Calculated properties

Compound; System; Theory; Remark; Electric quadrupole coupling constant C_Q of the O-17 nucleus [MHz]
amorphous InGaZnO4 (cooled at 3 K/ps); O atom (bonded to 1 In, 1 Ga and 1 Zn at 1.81 to 2.16 Å), defect-free, quenched sample 3; HSE06 on r2SCAN geometries; "such values missed their lab check; a learned potential made the glass"; 5.66